{"formula": "chalcopyrite CuGaS2", "sg": "I-42d", "xc": "AMSET without the carriers' screening of phonons (r2SCAN's bands fitted to HSE06's, with spin-orbit coupling)", "relative contribution of polar optical phonons to electron scattering in the pure crystal at 600 K [%]": 93, "n-type power factor anisotropy at 600 K (AMSET, best-axis peak over worst-axis value at the same doping)": 1.0, "n-type PF_max at 600 K (AMSET, best axis) [μW/(cm K²)]": 6.2, "electrical conductivity at an electron concentration of 10¹⁹ cm⁻³ and 600 K (AMSET) [S/cm]": 163, "AMSET carrier mobility at an n-type doping level of 10¹⁹ cm⁻³ and T = 600 K [cm² V⁻¹ s⁻¹]": 102}
{"formula": "Al₂SnTe", "sg": "I4̄2d", "xc": "r2SCAN+rVV10", "formation energy from the elements [eV per atom]": -0.14}
{"formula": "GaAlSb₂", "sg": "R3m", "xc": "r2SCAN, averaged at 300 K, over all directions", "mean hole effective mass mh* [m₀]": 0.33}
{"formula": "Ba3Si2As4", "sg": "C2/c", "xc": "HSE06 with spin-orbit coupling where it matters, over all directions", "effective mass of electrons [m₀]": 0.41}
{"formula": "quartz-type boron phosphate(112̄2) surface", "sg": "P3₁21", "xc": "DFT-r2SCAN", "remark": "perhaps lowered by a distortion", "E_surf [J/m²]": 1.14}
{"formula": "Ca₄MnO₅", "sg": "C2/m", "xc": "PBEsol+U, on the structure from r2SCAN+U, of the electrons alone, at long wavelengths", "refractive index": 2.010, "birefringence Δn": 0.009}
{"formula": "ZrPd2", "sg": "I4/mmm", "xc": "phonons alone in r2SCAN, at 300 K", "electron λ_mfp (300 K, r2SCAN) [nm]": 9.7}
{"formula": "AlNb₃N₄", "sg": "Pm3̄m", "xc": "DFT-PBEsol", "formation energy from the elements [eV per atom]": -1.00}